Task: estimate the LAK with a full core hole on r²SCAN geometries result for an O atom (of a hydroxyl; neighbours Ga at 1.90 Å (which has 4 O), Ga at 2.05 Å (5 O); H at 0.984 Å; 0.98 Å from the defect) at interstitial H (charge +1; as a hydroxyl; nearest metals Ga at 2.4 Å, Ga at 2.4 Å, Ga at 2.8 Å, Zn at 3.0 Å and Ga at 3.1 Å) in In-Ga-Zn oxide (amorphous, 1:4:1 metal atomic ratio) (broadening = 1 eV, energy calibrated to expt. ZnO peak) (remark: such values missed their lab check; a learned potential made the glass).
Answer: O K-edge absorption onset at a cross section of 0.25 Mb 534.06 eV, centroid energy of the O K-edge absorption spectrum between 528 and 548 eV 539.33 eV and energy of the sole O K-edge XANES peak 536.7 eV

Task: estimate the r²SCAN with half a core hole result for an O atom (neighbours Ga at 1.84 Å (which has 4 O), Ga at 1.86 Å (4 O), Ga at 2.16 Å (5 O), Zn at 2.29 Å (5 O)) in amorphous Ga-Zn oxide (Ga:Zn = 5:1) (defect-free, quenched sample 2, 1 eV broadening, energy scale calibrated to ZnO's measured peak) (remark: such values missed their lab check; a learned potential made the glass).
Answer: O K-edge absorption onset at a cross section of 0.25 Mb 533.03 eV, centroid energy of the O K-edge absorption spectrum between 528 and 548 eV 539.01 eV, energy of the 1st of 2 peaks in the oxygen K-edge X-ray absorption spectrum 535.8 eV and photon energy of O K-edge absorption peak 2 of 2 537.0 eV